Computed values

| formula | method | transition-state Zr–Cl bond length for the bond being broken [Å] | rigid-slab imaginary frequency at the first-order saddle point, given as a positive number [cm⁻¹] | total net Bader charge of the adsorbed species in the TS geometry [e] | zero-point energy correction to the forward activation energy [eV] |
|---|---|---|---|---|---|
| reaction ZrCpCl* → Zr(Cp)* + Cl* on Si-terminated ZrSi2(021) (axes c < a < b) | rev-vdW-DF2 | 3.35 | 66 | 0.32 | -0.02 |